Calculated properties

V_O+2H near the interface of a-SiO2 on a-InGaZnO4 (model 2), 3.2 angstroms inside the InGaZnO4 (amorphous) from interface 1 | DFT-r2SCAN (remark: one site in one model; a nearby site is lower; a lower state of another sort isn't counted; a lower structure may be missing; the passivant doesn't stay bonded at the defect; the defect moves or rebonds away from this site; an unsure charge correction; its depth differs with its charge; not checked against measurements) | binding energy of 2 H relative to free atoms (positive = bound), with the Fermi level at the valence band maximum of amorphous InGaZnO4 9.99 eV | −ΔE for the capture of 2 free H atoms, EF at midgap of a-InGaZnO4 8.48 eV